Computed values

Crystal  Case  Theory  Remark  E_pot relative to the resting slab plus the isolated projectile [eV]
graphite(0001) surface  one impact of a neutral 30 eV Ar atom, incident along the normal, on a line that passes 0.70 Å from C at the top and 0.72 Å from C at the top, slab at 0 K, at the moment of the greatest force on the projectile  RPBE on r2SCAN geometries  not checked against measurements; one trajectory, not a mean  15.62
clean monoclinic HfO₂(1̄11) surface  one impact of a neutral 5 eV F atom, incident along the normal, on a line that passes 0.80 Å from O 1.2 Å below the top and 1.59 Å from Hf 1.2 Å below the top, slab at 0 K, at the moment of the greatest force on the projectile  r²SCAN  not checked against measurements; one trajectory, not a mean  1.98
bare W(100)  one impact of a neutral 25 eV He atom, incident along the normal, on a line that passes 1.41 Å from W at the top and 1.74 Å from W at the top, slab at 0 K, at the moment of the greatest force on the projectile  RPBE on r2SCAN geometries  not checked against measurements; one trajectory, not a mean  20.63
clean Pt(111)  one impact of a neutral 4 eV Xe atom, incident at 45° from the normal, on a line that passes 1.40 Å from Pt at the top and 1.12 Å from Pt at the top, slab at 0 K, at the moment of the greatest force on the projectile  RPBE on r2SCAN geometries  not checked against measurements; one trajectory, not a mean  2.44